Task: estimate the HSEsol result for a (010) slab of N2 Sc1 Y1 (space group C2/m, monoclinic) (8.3 Å thin film).
Answer: calculated lowest direct band-gap energy E_dir 1.157 eV